Task: estimate the HSE06 result for a regular near-interface Si-Si bond in SiO2/Si(001) after O addition (model 2) (1.9 Å from interface 1 on the Si side) (remark: one site in one model; not checked against measurements).
Answer: passivation energy E_pass vs. molecular O2 (E_F = E_v + E_g/2 of Si, exothermic if negative) -4.54 eV and H2O-based passivation reaction energy with H2 by-product (negative if exothermic), Fermi energy at mid-gap of silicon -1.92 eV